First-principles data

- a-In-Zn-O (cation ratio In:Zn = 2:1), In atom (neighbours O at 2.11, 2.14 and 2.19 Å; H at 1.91 Å; nearest metal Zn at 3.06 Å; 1.91 Å from the defect) with the most spin in its sphere at an O vacancy holding one H (charge 0; as H on metal; the missing O was bonded to 3 In; nearest metals In at 2.0 Å, In at 2.0 Å, In at 2.7 Å, In at 3.4 Å and In at 3.5 Å): HSE06 on r2SCAN geometries (remark: not checked against measurements; a learned potential made the glass; it may ionize in a larger cell; this method's Ga and In couplings were 30 to 70% too small in two measured radicals; the isotropic part lacks core polarization; this form is never the stable one in HSE06) ¹¹⁵In Fermi contact hyperfine coupling 2604 MHz, smallest-magnitude principal value of the ¹¹⁵In hyperfine tensor 2513 MHz, second-strongest principal hyperfine coupling to the indium-115 nucleus 2515 MHz, ¹¹⁵In A-tensor principal value (largest by absolute value) 2782 MHz
- non-crystalline In–Ga–Zn oxide with [In]:[Ga]:[Zn] = 2:1:1, In atom (neighbours O at 2.06, 2.09, 2.15, 2.22 and 2.57 Å; nearest metal Ga at 3.23 Å; 4.42 Å from the defect) at an O vacancy (charge +1; the missing O was bonded to 3 In and 1 Zn; nearest metals In at 2.0 Å, Zn at 2.1 Å, In at 2.3 Å, In at 2.3 Å and In at 3.7 Å): r²SCAN (remark: not checked against measurements; a learned potential made the glass; it may ionize in a larger cell; this method's Ga and In couplings were 30 to 70% too small in two measured radicals; the isotropic part lacks core polarization; this form is never the stable one in HSE06) ¹¹⁵In Fermi contact hyperfine coupling 356 MHz, smallest-magnitude principal value of the ¹¹⁵In hyperfine tensor 350 MHz, second-strongest principal hyperfine coupling to the indium-115 nucleus 350 MHz, ¹¹⁵In A-tensor principal value (largest by absolute value) 367 MHz
- low-density a-InGaZnO4 (ρ = 4.75 g/cm³), In atom (neighbours O at 2.08, 2.09, 2.11 and 2.12 Å; H at 2.00 Å; nearest metal Zn at 3.13 Å; 2.0 Å from the defect) at an O vacancy holding two H (charge +1; as two H on metals; the missing O was bonded to 2 In and 1 Ga; nearest metals Ga at 1.7 Å, In at 2.0 Å, In at 2.4 Å, Ga at 3.3 Å and Zn at 3.9 Å): r²SCAN (remark: a learned potential made the glass; the structure isn't a minimum in HSE06; this method's Ga and In couplings were 30 to 70% too small in two measured radicals; the isotropic part lacks core polarization; this form is never the stable one in HSE06) ¹¹⁵In Fermi contact hyperfine coupling -59.9 MHz, smallest-magnitude principal value of the ¹¹⁵In hyperfine tensor -59.0 MHz, second-strongest principal hyperfine coupling to the indium-115 nucleus -59.9 MHz, ¹¹⁵In A-tensor principal value (largest by absolute value) -60.7 MHz
- a-In-Ga-O (cation ratio In:Ga = 1:1), In atom (neighbours O at 2.05, 2.05, 2.12, 2.19 and 2.20 Å; nearest metal Ga at 3.13 Å; 2.35 Å from the defect) at an O vacancy (charge +1; the missing O was bonded to 1 In and 2 Ga; nearest metals Ga at 1.8 Å, Ga at 1.9 Å, In at 2.3 Å, In at 3.5 Å and Ga at 3.6 Å): r²SCAN (remark: not checked against measurements; a learned potential made the glass; this method's Ga and In couplings were 30 to 70% too small in two measured radicals; the isotropic part lacks core polarization; this form is never the stable one in HSE06) ¹¹⁵In Fermi contact hyperfine coupling -27.0 MHz, smallest-magnitude principal value of the ¹¹⁵In hyperfine tensor -21.2 MHz, second-strongest principal hyperfine coupling to the indium-115 nucleus -29.6 MHz, ¹¹⁵In A-tensor principal value (largest by absolute value) -30.3 MHz
- non-crystalline In–Ga–Zn oxide with [In]:[Ga]:[Zn] = 2:1:2, In atom (neighbours O at 2.08, 2.09, 2.11, 2.28 and 2.34 Å; nearest metal Zn at 3.04 Å; 4.16 Å from the defect) at an O vacancy (charge +1; the missing O was bonded to 1 In and 3 Zn; nearest metals Zn at 1.5 Å, Zn at 2.1 Å, In at 2.5 Å, Zn at 3.5 Å and Ga at 3.6 Å): r²SCAN (remark: not checked against measurements; a learned potential made the glass; it may ionize in a larger cell; this method's Ga and In couplings were 30 to 70% too small in two measured radicals; the isotropic part lacks core polarization; this form is never the stable one in HSE06) ¹¹⁵In Fermi contact hyperfine coupling 91.8 MHz, smallest-magnitude principal value of the ¹¹⁵In hyperfine tensor 90.8 MHz, second-strongest principal hyperfine coupling to the indium-115 nucleus 91.3 MHz, ¹¹⁵In A-tensor principal value (largest by absolute value) 93.3 MHz
- non-crystalline In–Ga–Zn oxide with [In]:[Ga]:[Zn] = 10:1:1, In atom (neighbours O at 2.12, 2.15, 2.21, 2.27, 2.29 and 2.38 Å; nearest metal In at 3.39 Å; 5.1 Å from the defect) at an O vacancy (charge +1; the missing O was bonded to 2 Ga and 1 Zn; nearest metals Ga at 1.8 Å, Ga at 1.9 Å, Zn at 2.1 Å, Ga at 3.2 Å and In at 3.5 Å): LAK on r2SCAN geometries (remark: not checked against measurements; a learned potential made the glass; it may ionize in a larger cell; the isotropic part lacks core polarization; this form is never the stable one in HSE06) ¹¹⁵In Fermi contact hyperfine coupling 98.0 MHz, smallest-magnitude principal value of the ¹¹⁵In hyperfine tensor 96.0 MHz, second-strongest principal hyperfine coupling to the indium-115 nucleus 97.0 MHz, ¹¹⁵In A-tensor principal value (largest by absolute value) 101 MHz
- non-crystalline In–Ga–Zn oxide with [In]:[Ga]:[Zn] = 4:1:1, metal with the most spin at an O vacancy holding one H (charge 0; with one electron trapped on metals): LAK on r2SCAN geometries (remark: not checked against measurements; a learned potential made the glass; the isotropic part lacks core polarization; such forms are almost never the stable ones; some sites may ionize in a larger cell; some sites aren't minima in HSE06) isotropic ¹¹⁵In hyperfine coupling (mean over 4 sites where that is In) 2927 MHz, ¹¹⁵In isotropic hyperfine parameter a_iso (lower end of the range over 4 sites where that metal is In) 1493 MHz, maximum isotropic ¹¹⁵In hyperfine coupling constant among 4 sites where that atom is In 4881 MHz, scatter (1σ) of the isotropic ¹¹⁵In hyperfine coupling (over 4 sites where that is In) 1597 MHz
- non-crystalline In–Ga–Zn oxide with [In]:[Ga]:[Zn] = 5:1:3, In atom (neighbours O at 2.03, 2.05, 2.10 and 2.12 Å; nearest metal In at 3.18 Å; 2.35 Å from the defect) at an O vacancy (charge +1; the missing O was bonded to 4 In; nearest metals In at 2.0 Å, In at 2.3 Å, In at 2.4 Å, In at 2.6 Å and In at 3.7 Å): LAK on r2SCAN geometries (remark: not checked against measurements; a learned potential made the glass; it may ionize in a larger cell; the isotropic part lacks core polarization; this form is never the stable one in HSE06) ¹¹⁵In Fermi contact hyperfine coupling 102 MHz, smallest-magnitude principal value of the ¹¹⁵In hyperfine tensor 96.0 MHz, second-strongest principal hyperfine coupling to the indium-115 nucleus 98.0 MHz, ¹¹⁵In A-tensor principal value (largest by absolute value) 114 MHz
- non-crystalline In–Ga–Zn oxide with [In]:[Ga]:[Zn] = 3:1:2, In atom (neighbours O at 2.02, 2.15, 2.23 and 2.45 Å; nearest metal In at 3.21 Å; 1.73 Å from the defect) with the most spin in its sphere at an O vacancy (charge +1; the missing O was bonded to 2 In, 1 Ga and 1 Zn; nearest metals In at 1.7 Å, In at 1.9 Å, Ga at 2.2 Å, Zn at 3.0 Å and Ga at 3.4 Å): r²SCAN (remark: not checked against measurements; a learned potential made the glass; it may ionize in a larger cell; this method's Ga and In couplings were 30 to 70% too small in two measured radicals; the isotropic part lacks core polarization; this form is never the stable one in HSE06) ¹¹⁵In Fermi contact hyperfine coupling 3058 MHz, smallest-magnitude principal value of the ¹¹⁵In hyperfine tensor 2987 MHz, second-strongest principal hyperfine coupling to the indium-115 nucleus 2996 MHz, ¹¹⁵In A-tensor principal value (largest by absolute value) 3191 MHz
- non-crystalline In–Ga–Zn oxide with [In]:[Ga]:[Zn] = 4:2:3, In atom (neighbours O at 2.11, 2.16, 2.18 and 2.28 Å; nearest metal In at 3.16 Å; 3.2 Å from the defect) with the most spin in its sphere at an O vacancy (charge +1; the missing O was bonded to 2 In and 2 Zn; nearest metals In at 2.0 Å, Zn at 2.2 Å, Zn at 2.6 Å, In at 3.2 Å and In at 3.5 Å): HSE06 on r2SCAN geometries (remark: not checked against measurements; a learned potential made the glass; it may ionize in a larger cell; this method's Ga and In couplings were 30 to 70% too small in two measured radicals; the isotropic part lacks core polarization; this form is never the stable one in HSE06) ¹¹⁵In Fermi contact hyperfine coupling 4141 MHz, smallest-magnitude principal value of the ¹¹⁵In hyperfine tensor 4098 MHz, second-strongest principal hyperfine coupling to the indium-115 nucleus 4110 MHz, ¹¹⁵In A-tensor principal value (largest by absolute value) 4217 MHz
- non-crystalline In–Ga–Zn oxide with [In]:[Ga]:[Zn] = 1:2:1, In atom (neighbours O at 2.09, 2.11, 2.18, 2.21 and 2.23 Å; nearest metal Ga at 2.88 Å; 2.44 Å from the defect) at an O vacancy (charge +1; the missing O was bonded to 3 In and 1 Ga; nearest metals In at 2.4 Å, In at 2.4 Å, In at 2.6 Å, Ga at 2.9 Å and Zn at 3.1 Å): r²SCAN (remark: not checked against measurements; a learned potential made the glass; it may ionize in a larger cell; this method's Ga and In couplings were 30 to 70% too small in two measured radicals; the isotropic part lacks core polarization; this form is never the stable one in HSE06) ¹¹⁵In Fermi contact hyperfine coupling 597 MHz, smallest-magnitude principal value of the ¹¹⁵In hyperfine tensor 589 MHz, second-strongest principal hyperfine coupling to the indium-115 nucleus 589 MHz, ¹¹⁵In A-tensor principal value (largest by absolute value) 611 MHz
- non-crystalline In–Ga–Zn oxide with [In]:[Ga]:[Zn] = 3:2:1, In atom (neighbours O at 2.06, 2.07, 2.10, 2.10 and 2.48 Å; nearest metal Ga at 3.02 Å; 2.33 Å from the defect) at an O vacancy (charge +1; the missing O was bonded to 3 In and 1 Ga; nearest metals Ga at 1.5 Å, In at 1.9 Å, In at 2.3 Å, In at 2.9 Å and Ga at 3.7 Å): HSE06 on r2SCAN geometries (remark: not checked against measurements; a learned potential made the glass; this method's Ga and In couplings were 30 to 70% too small in two measured radicals; the isotropic part lacks core polarization; this form is never the stable one in HSE06) ¹¹⁵In Fermi contact hyperfine coupling -15.4 MHz, smallest-magnitude principal value of the ¹¹⁵In hyperfine tensor -7.2 MHz, second-strongest principal hyperfine coupling to the indium-115 nucleus -19.3 MHz, ¹¹⁵In A-tensor principal value (largest by absolute value) -19.6 MHz